Computed values

Within r²SCAN, amorphous Si0.59Zn0.23Y0.11Na0.07O1.61 (remark: a learned potential made the glass) is found to have a static dielectric constant ε_0 of 7.035.
Within r²SCAN, amorphous Sn66Al28In6 oxide (remark: a learned potential made the glass) is found to have a static dielectric constant ε_0 of 12.593.